First-principles data

We ran GFN1-xTB (tight binding) on ordered MoS0.5Se1.5 (P3m1) (+3% shear strain between [1-100] and [11-20]) and found that its effective mass of electrons is 0.93 m₀.
We ran r²SCAN on tantalum phosphide (TaP) (P-6m2) (+1.2% biaxial strain in the (0001) plane) and found that its lowest optical-branch frequency at the BZ center (negative for an imaginary mode) is 317.3 1/cm.
When In2PAs (P3m1) is calculated with HSE06+D3(BJ), the calculated bandgap is 0.91 eV.
We ran GGA-PBE on WMo (Cmmm) (at 6 GPa) and found that its DOS near EF (about ±0.2 eV) is 0.526 states/eV per atom and its mean carrier speed at the Fermi energy is 8.103 10⁵ m/s.
When wurtzite InSb (P63mc) is calculated with PBE+D3(BJ), the lowest optical-branch frequency at the BZ center (negative for an imaginary mode) is 26.29 1/cm.
When indium phosphide (InP) (-0.75% uniaxial strain along [110]) is calculated with GGA-PBEsol, the mass per unit volume is 4.782 g/cm³, the average nearest-neighbor distance is 2.541 Å, the shortest bond length from P to its first coordination sphere is 2.541 Å, the distance from P to its farthest first-shell neighbor is 2.545 Å and the strain averaged over the two transverse directions is 0.210 %. As measured, unstrained InP (F-43m) has a density of 4.79 g/cm³ (theoretical density).
When gadolinium copper oxide (GdCuO2) (Ibam) is calculated with PBE+U, the net spin moment is 0.00 μB/atom.
We ran GGA-PBE on tetragonal rutile VO2 and found that its ΔEf is -2.37 eV per atom. Experiment gives it a formation enthalpy of -713 kJ/mol (tetragonal).
When iridium palladium nickel silicide (Ir2PdNiSi4) (Pm) (+4.5% shear strain between [100] and [010]) is calculated with GGA-PBE, the DOS near EF (about ±0.2 eV) is 0.264 states/eV per atom, the E(ε) − E(0) is 7.615 meV per atom and the τ is 3.780 GPa.
When the Ru-Pt compound Ru3Pt (P-6m2) (-1.5% biaxial strain in the (0001) plane) is calculated with LDA, the DOS near EF (about ±0.2 eV) is 1.004 states/eV per atom, the E(ε) − E(0) is 12.87 meV per atom and the average in-plane normal stress (+ tensile, − compressive) is -10.62 GPa.
When manganese tin selenide (MnSnSe3) (R3) is calculated with GGA-PBE, the DOS near EF (about ±0.2 eV) is 0.414 states/eV per atom, the degree of spin polarisation around EF is 11.39 % and the maximum local spin moment is 3.997 μ_B.
We ran LDA on yttrium gallium aluminum arsenide (YGa2AlAs4) (Pm) and found that its mean atomic volume is 24.6 Å³ per atom.